Simulation summary

Ti₅MnSb₂O₁₆ in Pmmm by r2SCAN+U -> cell volume per atom 10.9 A^3/atom
Hf2SnN MAX phase in P63/mmc by r2SCAN meta-GGA -> cell volume per atom 16.6 A^3/atom